DFT results

r2SCAN meta-GGA predicts that InAsO4 (Cmcm) has a rate of change of the band gap with pressure of 49.7 meV/GPa, a computed hydrostatic deformation potential of the gap (dE_g/dlnV) of -3.74 eV, a computed direct-gap volume deformation potential aV of -3.42 eV and a hydrostatic bulk modulus of 75.2 GPa.
r2SCAN meta-GGA predicts that Cr3Si-type Zr₃Hg has a shear modulus of 63.4 GPa, a Young's modulus E of 160 GPa, a Poisson ratio of 0.26, a volumetric mass density of 9.04 g/cm3, a hydrostatic bulk modulus of 110 GPa and an AU of 0.25.
HSE06 hybrid DFT predicts that Na2Ca3PaSe6 (C2/m) has a computed minimum direct band gap of 2.30 eV.
r2SCAN+rVV10 predicts that C₂₇H₁₈Br₂ (C2, #5) has a shear modulus of 3.7 GPa, a Young's modulus E of 9.9 GPa, a Poisson ratio of 0.33, a volumetric mass density of 1.56 g/cm3, a hydrostatic bulk modulus of 9.3 GPa and an AU of 2.4.
r2SCAN meta-GGA gives Sc6Cu5Ag (Cmmm) an average partial charge on scandium by Bader partitioning of 1.50 e, an average partial charge on copper by Bader partitioning of -1.49 e and an average partial charge on silver by Bader partitioning of -1.56 e.
r2SCAN meta-GGA predicts that Na₃Tl₂US₆ (C2/m, #12) has a net magnetization of 0.039 T and a spin polarization at the Fermi level of -16 %.
r2SCAN meta-GGA predicts that Na₃LiWO₅ (P-1, #2) has a rate of change of the band gap with pressure of 17.5 meV/GPa, a computed hydrostatic deformation potential of the gap (dE_g/dlnV) of -1.07 eV, a computed direct-gap volume deformation potential aV of -1.07 eV and a hydrostatic bulk modulus of 61.3 GPa.
r2SCAN meta-GGA gives RhPtSn₂ (P-3m1, #164) a CIELAB lightness of 79, an a* value of 5, a b* of 6 and a chroma C* of 8.
r2SCAN meta-GGA gives Ca3PN (Pm-3m) an incompressibility of 69 GPa.
r2SCAN meta-GGA gives BaAu₂In₂ (Pnma, #62) a Fermi-level DOS including spin-orbit effects of 0.56 per eV per atom.
r2SCAN+SOC predicts that K₂AcReN₄ (I-4, #82) has a valence-band spin splitting of 0.00 meV, a spin-orbit-induced spin splitting in the conduction band of 4 meV and a spin-splitting strength α in the conduction band of 0.15 eV Å.
r2SCAN meta-GGA gives La₂Pd₄In₅ (Fmmm, #69) a resistivity–mean free path product along the worst axis of 36.2 ×10⁻¹⁶ Ω m².
r2SCAN+U gives magnesium manganite (MgMn₂O₄) (P2₁, #4) a VB1–VB2 splitting in the spin channel of the VBM of 0.00 eV.
r2SCAN+rVV10 gives C₁₀H₈N₂S₂ (C222₁, #20) an electron DOS effective mass of 10 mₑ, a NC (300 K) of 8.1e+20 cm⁻³, a gap to the next-higher conduction band of 0.00 eV, an effective mass of a hole (m*h) of 9.3 mₑ, a density-of-states mass md* for holes of 11 mₑ and a NV (300 K) of 9.7e+20 cm⁻³.
Experimentally, Ca2Nb2O7 (phase not stated) has a band gap of 4.3 eV (powder). GW (G₀W₀@r2SCAN) predicts that cubic pyrochlore calcium pyroniobate has a computed VBM–CBM gap of 3.62 eV.
r2SCAN meta-GGA gives LaPtIn2 (Cmcm) an Im ε_inter at ħω = 0.5 eV of 53, an Im ε_inter at ħω = 0.75 eV of 34, an Im ε_inter at ħω = 1 eV of 22, an Im ε_inter at ħω = 1.25 eV of 17, an Im ε_inter at ħω = 1.5 eV of 17 and an Im ε_inter at ħω = 2 eV of 16.